- Co2 Ni5 Pt1 (space group Cmmm): DFT-PBEsol formation enthalpy 0.0 eV atom⁻¹
- CuNi4GaSe8 (space group F-43m), +0.75% biaxial strain in the (110) plane: DFT-PBEsol theoretical density 6.429 g/cm^3, mean nearest-neighbour distance 2.398 Å, shortest Cu–X distance (X in the first shell) 2.392 Å, longest Cu–neighbour distance in the first coordination sphere 2.397 Å
- Mg1 O2 Pb1, sheet, in-plane ε_xx = ε_yy = +1.5%: RPBE (remark: doubtful) ionization potential (IP) 4.5 eV
- Hf1 N3 Zr2 (space group P3̄m1), in the HfTi₂N₃ lattice: LAK computed bandgap 0.0 eV
- PdCrO3 (space group C2/c): PBE+U volume 11 Å³/atom
- Hf1 O8 Si2 Sn1 (space group I4̄m2): DFT-PBEsol volume 11 Å³/atom
- Ga1 N6 Sc3 Y2 (space group C2/m): DFT-r2SCAN (remark: without LO-TO splitting) ω_max(Γ) 626 1/cm
- Al1 Ga1 In2 S1 Se3 (space group P3m1): PET-OMat-S (machine-learned potential) (remark: doubtful: it includes the strain energy of another functional's geometry) formation enthalpy -0.5 eV atom⁻¹